Calculated properties

Formula & Symmetry & Theory & Magnetic moment [μ_B/atom] \\
\hline
Pb4ZrTiO12 & P21/c & r2SCAN+rVV10 & 0.00 \\
triclinic Rb$_{31}$BaLaTi$_7$O$_{32}$ & P1, triclinic & r2SCANh & 0.00 \\
trigonal bismuth magnesium oxide (Bi$_2$Mg$_4$O$_9$) & P$\bar{3}$c1, trigonal & r²SCAN & 0.00 \\
cubic nickel gallium antimonide (NiGaSb) & F$\bar{4}$3m, cubic & r²SCAN & 0.00 \\